Calculated properties

* CoFe (Cmmm), (010) surface, 8.1 Å film: PBE mean distance to the closest neighbouring atom 2.415 Å, vertical distance between the film's topmost and bottommost nuclei 6.187 Å, minimum interatomic distance 2.376 Å
* Ni₂PAs (No. 12), (010) face, 3.5 Å thin film: PBEsol mean distance to the closest neighbouring atom 2.190 Å, vertical distance between the film's topmost and bottommost nuclei 2.356 Å, minimum interatomic distance 2.152 Å
* Ge₂N₂O (No. 9), (010) face, 8.1 Å thin film: PBEsol mean distance to the closest neighbouring atom 1.796 Å, vertical distance between the film's topmost and bottommost nuclei 7.120 Å, minimum interatomic distance 1.734 Å
* Sn₃PbS₂Se₂, two-dimensional crystal: PBEsol mean distance to the closest neighbouring atom 2.642 Å, thickness between the outermost atoms 2.901 Å, cell parameter a 8.291 Å, lattice parameter b 8.518 Å, average distance d_avg from Sn to the 3 nearest atoms 2.741 Å, average distance d_avg from Pb to the 3 nearest atoms 2.837 Å
* B11 TiCu, (100) face, 10.9 Å thin film: PBE mean distance to the closest neighbouring atom 2.583 Å, vertical distance between the film's topmost and bottommost nuclei 9.300 Å, minimum interatomic distance 2.542 Å
* Ru₂ZnSi (No. 123), (110) face, 4.1 Å thin film: PBEsol mean distance to the closest neighbouring atom 2.483 Å, vertical distance between the film's topmost and bottommost nuclei 2.217 Å, minimum interatomic distance 2.434 Å
* Bi₂Sb₂Te₅Se (No. 8), (010) face, 4.3 Å thin film: PBE mean distance to the closest neighbouring atom 2.771 Å, vertical distance between the film's topmost and bottommost nuclei 5.190 Å, minimum interatomic distance 2.657 Å
* beta-germanium nitride, (0001) face, 7.8 Å thin film: PBE mean distance to the closest neighbouring atom 1.813 Å, vertical distance between the film's topmost and bottommost nuclei 6.899 Å, minimum interatomic distance 1.740 Å